{"compound": "a 5-atom Mg cluster on α-cristobalite SiO2(101) with 2.4 OSiMe3 and 2.4 OH per nm²", "system": "lowest flat-lying form", "method": "r²SCAN+rVV10", "remark": "the flat form isn't level", "shortest Mg-Mg distance within the cluster [Å]": 3.22, "shortest distance to a surface H atom [Å]": 2.93, "net Bader charge on the cluster [e]": 0.18, "net Hirshfeld spin moment on the cluster [μB]": 0.0, "adhesion energy against the free cluster frozen in this shape (positive if bound) [eV]": 0.47}
{"compound": "third intermediate in the aqueous cleavage of the Si-O bond of Si(OH)3-OB(OH)2 (a cluster model of borosilicate glass) by HF with H3PO4", "system": "3 further explicit waters, etchant at 1 mol/L, its parts already together, associative path; at this point: adduct", "method": "ωB97M-V/SMD//B3LYP-D4", "Si-O Wiberg bond order (bond to the leaving group)": 0.29, "intrinsic atomic orbital charge on the central Si [e]": 1.95, "intrinsic atomic orbital charge on the leaving O [e]": -0.71, "Si-F Wiberg bond order (new bond)": 0.56}
{"compound": "bare bixbyite In2O3(111)", "system": "recoil ejection of In from the surface, PKA: In, 5 In-O bonds to the surface, depth 0.87 Å below the highest atom, recoil energy 17.47 eV at polar angle 25° from the outward normal, random unblocked azimuth, 1.78 nm² cell, 0 K, single MD trajectory", "method": "r²SCAN molecular dynamics", "kinetic energy of the In along the normal (at 88.96 fs) [eV]": 5.39, "kinetic energy of the In along the normal (at 108.15 fs) [eV]": 4.35, "kinetic energy of the In along the normal (at 125.82 fs) [eV]": 3.62, "kinetic energy of the In along the normal (at 146.82 fs) [eV]": 3.04, "kinetic energy of the In along the normal (at 170.82 fs) [eV]": 2.68}
{"compound": "sapphire (aluminum(III) oxide)", "system": "Ga atom occupying an Al lattice site adjacent to a Hf atom occupying an Al lattice site, charge 0, spin 1/2, about C3 symmetry, nucleus: O with 2 Al at 1.80 Å and 1 Hf at 2.04 Å, 2.42 Å from the atom with the most spin, mean of 3 alike", "method": "r²SCAN on HSE06 geometries", "remark": "this charge is never the stable one", "quadrupole coupling eQVzz/h of ¹⁷O [MHz]": -2.85, "net spin on the atom (in its Voronoi cell) [electrons]": 0.102}
{"compound": "fluorinated wurtzite ZnO(0001), with 5.6 bridging F per nm²", "system": "recoil ejection of F from the surface, F atom 0.01 Å below the topmost atom, with 3 F-Zn bonds to the surface, 5.553 eV recoil along the outward surface normal, 1.08 nm² cell, 0 K, single trajectory", "method": "r²SCAN molecular dynamics", "remark": "the fragment may still share charge with the slab where its flight was stopped", "rise of the F (at 7.32 fs) [Å]": 0.54, "rise of the F (at 15.45 fs) [Å]": 1.07, "rise of the F (at 23.26 fs) [Å]": 1.51, "rise of the F (at 34.26 fs) [Å]": 2.05, "rise of the F (at 46.98 fs) [Å]": 2.58}
{"compound": "bare monoclinic WO3(001)", "system": "etch step *W + *OH + HF(g) → *W-F + H2O(g) (HF turning OH into H2O; once the site has reacted with 1 HF), 1.08 nm² cell", "method": "RPBE//r²SCAN+rVV10", "remark": "not checked against measurements; a better way to the gas may need less", "desorption energy of the gaseous product [eV]": 1.45}
{"compound": "non-crystalline Ga-Zn oxide of metal composition Ga:Zn = 2:1", "system": "O atom (bonded to 2 Ga and 2 Zn; to 3 Ga without the defect; 2.67 Å from the defect) at interstitial H (charge -1; as H on metal; nearest metals Zn at 1.7 Å, Ga at 1.7 Å, Ga at 3.2 Å, Ga at 3.3 Å and Ga at 3.4 Å)", "method": "HSE06 on r²SCAN geometries", "remark": "such values missed their lab check; a learned potential made the glass; usually not the lowest form at this charge; includes a lasting rearrangement of the glass", "quadrupole coupling C_Q of ¹⁷O [MHz]": 4.07}
{"compound": "the reaction CH3CH2I* → C2H5* + I* on Mo(110) precovered with 5.3 I per nm²", "system": "1.12 nm² cell", "method": "optB88-vdW//rev-vdW-DF2", "remark": "the same calculation in rev-vdW-DF2 missed its lab check on clean surfaces' barriers; the layer rearranges into a higher form than its reference, and a lower one may exist", "reverse activation barrier from the separately adsorbed products [eV]": 1.47}